First-principles data

DFT (LDA) gives Ti₃Al₇ (C2/m) a DOS within ~0.2 eV of EF of 0.481 states/eV per atom.
hybrid DFT (HSE06) predicts that V2WSiGe5 (P1) has a DOS within ~0.2 eV of EF of 0.251 states/eV per atom.
rVV10 predicts that FeCoPd₆ (P4/mmm) has a DOS within ~0.2 eV of EF of 1.170 states/eV per atom, a spin polarization P close to the Fermi level of -59.78 %, a Voigt–Reuss–Hill shear modulus of 62.34 GPa, a polycrystalline Young's modulus (Hill) of 166.0 GPa, an elastic constant C11 of 213.6 GPa and an elastic constant C12 of 138.0 GPa.
GFN1-xTB (tight binding) predicts that PtNb₂Se₆ (C2/m) (ε_biax = -1.6% in the (010) plane) has a DOS within ~0.2 eV of EF of 0.449 states/eV per atom.